Calculated properties

compound & symmetry & functional & calculated band gap [eV] \\
\hline
hafnium tetrafluoride & Fdd2, No. 43 & HSEsol+SOC & 8.91 \\